optB88-vdW//rev-vdW-DF2 gives Ru(C$_2$H$_4$) on Ru(10$\bar{1}$5) (remark: the same calculation in rev-vdW-DF2 missed its lab check) a formation energy relative to Ru(s), CH$_4$(g) and H$_2$(g) of 1.10 eV.